Calculated properties

Q: What does r2SCAN, harmonic give for TiNbRu2 in Pm-3m?
A: The r2SCAN frequency of the lowest optical mode at Γ (negative values denote imaginary frequencies) is 125 cm⁻¹, the r2SCAN maximum zone-center phonon frequency without the nonanalytic correction is 285 cm⁻¹, the ω_min at cell-doubling q-points (r2SCAN, negative if imaginary) is 61 cm⁻¹, the frequency of the most unstable phonon mode from r2SCAN (negative, or 0 if all modes are stable) is 0 cm⁻¹, the ω_max (r2SCAN) is 288 cm⁻¹ and the r²SCAN mean phonon frequency is 175 cm⁻¹.